Simulation summary

TaAuS2 (space group P-6m2, hexagonal) / DFT-r2SCAN / average net Bader charge per Au atom 0.17 e / average net Bader charge per Ta atom 1.64 e / average net Bader charge per S atom -0.90 e
Cs2Rb2ZnP2 (space group R-3m) / r²SCAN+rVV10 / average net Bader charge per Cs atom 0.70 e / average net Bader charge per Rb atom 0.74 e / average net Bader charge per Zn atom 0.09 e / average net Bader charge per P atom -1.48 e
C5H12ClNO2 (space group P2_1, monoclinic) / r²SCAN+rVV10 / average net Bader charge per C atom 0.40 e / average net Bader charge per H atom 0.20 e / average net Bader charge per O atom -1.23 e / average net Bader charge per N atom -1.13 e / average net Bader charge per Cl atom -0.75 e
Pd2SrAs2 (space group I4/mmm, tetragonal) / DFT-r2SCAN / average net Bader charge per Sr atom 1.45 e / average net Bader charge per Pd atom -0.37 e / average net Bader charge per As atom -0.35 e
InPdLa2O6 (space group P2_1/c, monoclinic) / DFT-r2SCAN / average net Bader charge per La atom 2.16 e / average net Bader charge per Pd atom 1.23 e / average net Bader charge per In atom 1.91 e / average net Bader charge per O atom -1.24 e
GaPtNi4 (space group Imma, orthorhombic) / DFT-r2SCAN / average net Bader charge per Ni atom 0.03 e / average net Bader charge per Pt atom -0.52 e / average net Bader charge per Ga atom 0.42 e
NbNa7P4 (space group Pmn2_1, orthorhombic) / DFT-r2SCAN / average net Bader charge per Na atom 0.81 e / average net Bader charge per Nb atom 1.41 e / average net Bader charge per P atom -1.77 e
Au3RuNb12 (space group Pmmm, orthorhombic) / DFT-r2SCAN / average net Bader charge per Nb atom 0.60 e / average net Bader charge per Ru atom -1.70 e / average net Bader charge per Au atom -1.82 e